{"compound": "HfGeSi2O8", "space_group": "Immm", "method": "r²SCAN", "density [g/cm³]": 6.438, "mean distance to the nearest neighbour [Å]": 1.824, "lattice constant a [Å]": 5.755, "lattice constant b [Å]": 6.150, "lattice constant c [Å]": 6.345, "mean distance from the Ge site to its 6 nearest neighbours [Å]": 1.918}
{"compound": "GeTe", "space_group": "Cmcm", "method": "rev-vdW-DF2", "density [g/cm³]": 5.985, "mean distance to the nearest neighbour [Å]": 2.733, "lattice constant a [Å]": 4.233, "lattice constant b [Å]": 12.20, "lattice constant c [Å]": 4.302, "mean distance from the Te site to its 5 nearest neighbours [Å]": 2.965, "measured": "GeTe (rhombohedral, R3m): density 6.19 g/cm³"}
{"compound": "Se2Ta", "space_group": "#166", "method": "PBE+D3(BJ)", "density [g/cm³]": 8.731, "mean distance to the nearest neighbour [Å]": 2.596, "lattice constant a [Å]": 3.432, "lattice constant c [Å]": 18.96, "mean distance from the Se site to its 3 nearest neighbours [Å]": 2.596, "measured": "density 8.593 g/cm³ (CdCl2 type, powder, X-ray density), a = 3.428, c = 19.1 Å (3R, phase reported at Ta excess x 0.03-0.25)"}
{"compound": "AlN3ScY", "space_group": "#44", "method": "GGA-PBEsol", "density [g/cm³]": 4.905, "mean distance to the nearest neighbour [Å]": 2.153, "lattice constant a [Å]": 3.142, "lattice constant b [Å]": 4.630, "lattice constant c [Å]": 9.442, "mean distance from the Y site to its 6 nearest neighbours [Å]": 2.325}